Calculated properties

As2Se3 (space group C2/m, #12), -1.5% uniaxial strain along [010] by HSE06+D3(BJ) (remark: without LO-TO splitting) → highest zone-center phonon frequency 267 cm-1